Calculated properties

Crystal	Case	Functional	Remark	Binding energy offset of the arsenic 3d5/2 photoemission peak from the substrate's own peak [eV]	ΔBE_initial(As 3d5/2) vs. substrate peak [eV]	ΔBE_final(As 3d5/2) vs. substrate peak [eV]
bare GaAs(110)	surface As atom (bonded to 3 Ga, and to Si of the adsorbate; 0.4 Å below the adsorbate-free surface's top heavy atom) beside reacted SiH2Cl2 (split into ClH2Si (on As) and Cl (on Ga)), coverage 0.74 per nm²	r2SCAN ΔSCF on r2SCAN+rVV10 geometries	its lab check passed, but had no case like this; other products may be lower	0.52	0.26	0.26